Simulation summary

NbMo3 (P4/mmm)
functional: DFT-PBEsol
bulk modulus: 256 GPa

antifluorite Mg2Si, (001) plane strained biaxially by -2.4%, remaining dimensions unchanged
functional: hybrid DFT (HSE06)
calculated band gap: 0.4 eV
lab value: unstrained Mg2Si (antifluorite, Fm-3m): band gap = 0.77 eV (0 K)